Simulation summary

formula, space group, case, theory, remark, result
Mo, "Im-3m, #229", "substitutional Ti-P pair (both on Mo sites), 108 atoms in the defect-free supercell", RPBE on rescaled r²SCAN geometries, the same calculation in r2SCAN missed its lab check on indium's pairs in Cu and Ag, binding energy of the lowest-energy configuration found (positive = attractive) 0.013 eV
NiSi (nickel silicide), "Pnma, #62", "aluminum–carbon pair, where aluminum replaces silicon and carbon is displaced from the center of a vacant nickel site,, MnP-type, supercell with 96 lattice sites", PBEsol on rescaled r²SCAN geometries, "not checked against measurements; may include binding to the vacancy beside C; the interaction reaches far, so further shells and periodic images may matter", binding energy of the lowest-energy configuration found (positive = attractive) 0.259 eV
"one Ta adatom on free-standing monolayer 1H-MoS2 with two S vacancies, one per face at the closest possible separation, under 6% biaxial tensile strain", -, -, HSE06+rVV10 on r²SCAN+rVV10 geometries, the same calculation in r2SCAN+rVV10 missed its lab check, "E_ads at the most favorable site, referenced to the isolated atom, positive for binding 8.67 eV; transition-state energy for penetration relative to the free atom -7.52 eV; energy change from an adatom on the pristine sheet to the most stable site -2.13 eV; energy relative to an adatom on the pristine sheet at the transition state for passing through -0.98 eV"
lone calcium atom on a free-standing one-layer 1T-PtSe2 membrane with one missing Se atom in the top face, -, -, rev-vdW-DF2 on r²SCAN+rVV10 geometries, the same calculation in r2SCAN+rVV10 missed its lab check, "E_ads at the most favorable site, referenced to the isolated atom, positive for binding 3.83 eV; transition-state energy for penetration relative to the free atom -1.95 eV; energy change from an adatom on the pristine sheet to the most stable site -1.40 eV; energy relative to an adatom on the pristine sheet at the transition state for passing through 0.48 eV"
Ru, "P63/mmc, #194", "defect pair of interstitial nitrogen and off-center chlorine substituting for ruthenium, supercell: 96 sites, separation: 3.52 Å, shared host neighbors: none, Ru neighbors: 3 for Cl, 6 for N", r2SCAN, "not checked against measurements; may include binding to the vacancy beside Cl; the interaction reaches far, so further shells and periodic images may matter", "E_bind (> 0 attractive, < 0 repulsive) 0.307 eV"
single Mn atom on unsupported pristine trigonal-prismatic (1H) monolayer WSe2 at 4% equibiaxial tensile strain, -, -, r²SCAN+rVV10, this method missed its lab check, "E_ads at the most favorable site, referenced to the isolated atom, positive for binding 1.42 eV; transition-state energy for penetration relative to the free atom -0.18 eV; adsorption energy at the most stable site relative to bulk Mn, negative if more stable than the bulk 2.04 eV; saddle-point energy for Mn permeation through the sheet, relative to bulk Mn 3.27 eV"
RuAl intermetallic, "Pm-3m, #221", "defect pair of interstitial oxygen and off-center fluorine substituting for ruthenium, CsCl prototype, 108-site cell, d = 2.50 Å, non-overlapping host neighbour shells, F neighbours: 2 Al + 1 Ru, O neighbours: 2 Al + 1 Ru", r2SCAN, not checked against measurements; may include binding to the vacancy beside F, "E_bind (> 0 attractive, < 0 repulsive) 1.197 eV"
Ir, "Fm-3m, #225", "interstitial carbon paired with off-centre substitutional fluorine on the iridium site, 108-site supercell, C–F distance 1.36 Å, 4 shared host neighbors, C coordinated by 4 Ir and F by 12 Ir", RPBE on rescaled r²SCAN geometries, "not checked against measurements; may include binding to the vacancy beside F; the interaction reaches far, so further shells and periodic images may matter", "E_bind (> 0 attractive, < 0 repulsive) 1.226 eV"
isolated Sc atom on substrate-free 1T-PtS2 single layer with a cross-layer S vacancy pair on nearest-neighbour top and bottom sites, -, -, r²SCAN+rVV10, this method missed its lab check; the empty opening is metastable; a lower state that displaces an atom of the sheet isn't counted, "E_ads at the most favorable site, referenced to the isolated atom, positive for binding 6.91 eV; adsorption energy at the most stable site relative to bulk Sc, negative if more stable than the bulk -2.71 eV; energy change from an adatom on the pristine sheet to the most stable site -2.31 eV"
one V atom on substrate-free monolayer 1H-MoSe2 with one vacant Mo site, -, -, RPBE on r²SCAN+rVV10 geometries, the same calculation in r2SCAN+rVV10 missed its lab check, "E_ads at the most favorable site, referenced to the isolated atom, positive for binding 10.36 eV; transition-state energy for penetration relative to the free atom -4.48 eV; energy change from an adatom on the pristine sheet to the most stable site -8.80 eV; energy relative to an adatom on the pristine sheet at the transition state for passing through -2.92 eV"
NiAl, Pm-3m, "H-O pair (interstitial H and O off-centre on a vacant Ni site), CsCl type structure, 108-site supercell", RPBE on rescaled r²SCAN geometries, not checked against measurements; the lone H has another site of nearly the same energy; may include binding to the vacancy beside O, binding energy of the lowest-energy configuration found (positive = attractive) 0.355 eV
one Re atom on free-standing monolayer 1T-PtS2 with one S vacancy in the upper face, -, -, rev-vdW-DF2 on r²SCAN+rVV10 geometries, the same calculation in r2SCAN+rVV10 missed its lab check; a lower state that displaces an atom of the sheet isn't counted; a site away from the opening is lower, "E_ads at the most favorable site, referenced to the isolated atom, positive for binding 4.70 eV"
CuAl2 intermetallic, "I4/mcm, #140", "interstitial C paired with Mn substituting for Cu, θ-phase supercell with 96 lattice sites", PBEsol on rescaled r²SCAN geometries, not checked against measurements; the functionals find different magnetic states, binding energy of the lowest-energy configuration found (positive = attractive) 0.460 eV
isolated Sr atom on substrate-free 1T-HfS2 single layer with a cross-layer S vacancy pair on nearest-neighbour top and bottom sites, -, -, rev-vdW-DF2 on r²SCAN+rVV10 geometries, the same calculation in r2SCAN+rVV10 missed its lab check, "E_ads at the most favorable site, referenced to the isolated atom, positive for binding 2.97 eV; transition-state energy for penetration relative to the free atom -1.13 eV; energy change from an adatom on the pristine sheet to the most stable site 0.42 eV; energy relative to an adatom on the pristine sheet at the transition state for passing through 2.26 eV"
single Ta atom on unsupported pristine trigonal-prismatic (1H) monolayer WSe2 at 4% equibiaxial tensile strain, -, -, rev-vdW-DF2 on r²SCAN+rVV10 geometries, the same calculation in r2SCAN+rVV10 missed its lab check, "E_ads at the most favorable site, referenced to the isolated atom, positive for binding 5.70 eV"
lone calcium atom on a free-standing one-layer 1T-SnS2 membrane with one missing S atom in the top face, -, -, r²SCAN+rVV10, this method missed its lab check; a lower state that displaces an atom of the sheet isn't counted, "E_ads at the most favorable site, referenced to the isolated atom, positive for binding 4.83 eV; adsorption energy at the most stable site relative to bulk Ca, negative if more stable than the bulk -2.59 eV; energy change from an adatom on the pristine sheet to the most stable site -0.72 eV"